Calculations on CsPt2Se3 in R-3m (at 6 GPa) with rSCAN yield a computed energy gap of 0.96 eV. Experiment gives Ge0.2Si0.8 (alloy, amorphous) an optical gap of 1.62 eV (film, hydrogenated (a-Si1-xGex:H), glow discharge). With GFN1-xTB (tight binding), we obtain for ordered Ge<sub>0.2</sub>Si<sub>0.8</sub> in R-3m, #166 (shear strain of +1.8% between the [11-20] and [1-100] directions) a computed energy gap of 0.21 eV. In the lab, InGaO3 (β-Ga2O3 type, C2/m) shows a band gap of 3.3 eV (approximate). Calculations on indium gallium oxide (InGaO<sub>3</sub>) in R3c, #161 with PBE+D3(BJ) yield a computed energy gap of 1.78 eV. With HSE06@PBE, we obtain for Ga<sub>3</sub>PAs<sub>2</sub> in P3m1, #156 (under uniaxial strain of -3% in the [1-100] direction) a computed energy gap of 1.27 eV.